Computed values

tetragonal Mn<sub>2</sub>ZnAl (P4/mmm) by DFT (PBEsol) => DOS near E<sub>F</sub> (about ±0.2 eV) 0.691 states/eV per atom, avg. Fermi velocity v<sub>F</sub> 3.753 10⁵ m/s, electron spin polarization in an energy window around E<sub>F</sub> -46.34 %, VRH shear modulus G 76.60 GPa, E<sub>Hill</sub> 193.3 GPa, C<sub>11</sub> 255.3 GPa
trigonal ordered ZnSe<sub>0.75</sub>Te<sub>0.25</sub> (P3m1) by PET-OMat-S (machine-learned potential) => C<sub>44</sub> 20.02 GPa, Poisson's ratio (Hill) 0.296
ilmenite-type calcium tin oxide by DFT (PBEsol) => C<sub>44</sub> 55.41 GPa, Poisson's ratio (Hill) 0.297, longitudinal wave speed c<sub>L</sub> in a polycrystal 6.280 km/s, S-wave velocity of the polycrystalline material 3.377 km/s, Debye temperature derived from elastic moduli 468.0 K; vs experiment: CaSnO3 (orthorhombic, Pnma): longitudinal speed of sound = 6.97 km/s (polycrystal); CaSnO3 (perovskite structure, Pnma): transverse speed of sound = 3.87 km/s (polycrystal)
BiSbTe<sub>3</sub>, 2D sheet, under +0.8% of biaxial strain in its plane by DFT (PBE) => ionization potential 5.1 eV